We ran HSE06 on the Au6Ag5Ge (001) surface in Immm, #71 (18.3 Å slab) (remark: doubtful: it includes the strain energy of another functional's geometry) and found that its γ_surf is 0.92 J/m2.
We ran WC on the FeCu2Al4 (0001) surface in R-3m, #166 (6.6 Å slab) (remark: doubtful: it includes the strain energy of another functional's geometry) and found that its γ_surf is 1.58 J/m2.
We ran HSE06 on the RbSrCl3 (001) surface in Pnma, #62 (7.6 Å slab) and found that its γ_surf is 0.23 J/m2.
We ran SevenNet-l3i5 (machine-learned potential) on the Pt5Cu (110) surface in C2/m, #12 (5.3 Å slab) and found that its γ_surf is 1.47 J/m2.
When the K2CuIrH6 (11-20) surface in P-3m1, #164 (5.6 Å slab) is calculated with MACE-MPA-0 (machine-learned potential), the γ_surf is 0.30 J/m2.
When the Mn2Co2SiGe (11-20) surface in P-6m2, #187 (7.9 Å slab) is calculated with LDA (remark: doubtful: it includes the strain energy of another functional's geometry), the γ_surf is 2.39 J/m2.
We ran MACE-MPA-0 (machine-learned potential) on the PtAuAg2 (11-20) surface in P-6m2, #187 (4.2 Å slab) and found that its γ_surf is 1.15 J/m2.
When the (10-11) surface of WRh3 in P63/mmc (15.9 Å film) is calculated with HSE06 (remark: doubtful: it includes the strain energy of another functional's geometry), the γ_surf is 3.13 J/m2.
We ran HSE06 on the Ca2Ir2InSn3 (010) surface in Cm, #8 (10.8 Å slab) (remark: doubtful: it includes the strain energy of another functional's geometry) and found that its γ_surf is 1.20 J/m2.
We ran r²SCAN on the BaIr2 (001) surface in P4_332, #212 (6.7 Å slab) and found that its γ_surf is 1.38 J/m2.
We ran r2SCAN+D3(BJ)-ATM on the Ta2Ru5As (100) surface in Pbam, #55 (13.5 Å slab) and found that its γ_surf is 2.98 J/m2.
We ran r²SCAN on the (11-20) surface of Ti4InSiC2 in P-6m2 (4.6 Å film) and found that its γ_surf is 2.35 J/m2.
We ran BLYP on the Sr8Ca (001) surface in I4/mmm, #139 (8.8 Å slab) and found that its γ_surf is 0.41 J/m2.
When the IrRh2In4 (10-11) surface in R-3m, #166 (3.8 Å slab) is calculated with SCAN+rVV10 (remark: doubtful: it includes the strain energy of another functional's geometry), the γ_surf is 1.43 J/m2.
When the NiBi4 (100) surface in P4/nbm, #125 (9.7 Å slab) is calculated with optB86b-vdW (remark: doubtful: it includes the strain energy of another functional's geometry), the γ_surf is 0.58 J/m2.
When the Cs3IrF6 (010) surface in C2/m, #12 (12.8 Å slab) is calculated with HSE06, the γ_surf is 0.24 J/m2.
When the (11-20) surface of AlBiS2 in R-3m (5.2 Å film) is calculated with PET-OMAD-S (machine-learned potential), the γ_surf is 0.52 J/m2.
We ran HSE06 on the YPd2Au8 (100) surface in C2/m, #12 (14.4 Å slab) (remark: doubtful: it includes the strain energy of another functional's geometry) and found that its γ_surf is 1.07 J/m2.
When the YZrBi (100) surface in I4/mmm, #139 (6.4 Å slab) is calculated with HSE03+SOC (remark: doubtful: it includes the strain energy of another functional's geometry), the γ_surf is 1.26 J/m2.
When the MgLaCu (10-10) surface in P-62m, #189 (13.2 Å slab) is calculated with HSE06 (remark: doubtful: it includes the strain energy of another functional's geometry), the γ_surf is 1.06 J/m2.
When the Co8In (001) surface in I4/mmm, #139 (7.1 Å slab) is calculated with r²SCAN, the γ_surf is 2.09 J/m2.
We ran AM05 on the Sr4BiTe2Br (100) surface in I4/mmm, #139 (13.2 Å slab) (remark: doubtful: it includes the strain energy of another functional's geometry) and found that its γ_surf is 0.33 J/m2.
We ran PBEsol on the In6HgTe4 (110) surface in P-1, #2 (8.1 Å slab) and found that its γ_surf is 0.23 J/m2.
We ran SevenNet-l3i5 (machine-learned potential) on the CdSnS2 (11-20) surface in P6_3mc, #186 (4.0 Å slab) and found that its γ_surf is 0.17 J/m2.